Simulation summary

compound & space group & system & method & result \\
\hline
three-coordinate oxygen vacancy neighboring gallium in ZrO2 at a relative chemical potential Δμ(O) of −3 eV & - & - & VASP (HSE06 single points, Freysoldt) & thermal depth of the first trapped electron 1.09 eV; relaxation energy for the first trapped electron 1.17 eV; optical trap depth E_opt for the first electron 2.26 eV; Eb 1.14 eV \\
Ga5Co3La8O24 & #148 & - & r2SCAN+U & density 7.31 g cm⁻³; energy relative to competing phases 0 meV/atom \\
magnesium dimolybdate (MgMo2O7) & #4 & - & DD-r2SCANH with spin-orbit coupling & calculated electronic band gap 7.29 eV \\
half-Heusler BiPdYb & - & (100) slab & r2SCAN+rVV10 & surface formation energy 1.12 J/m2 \\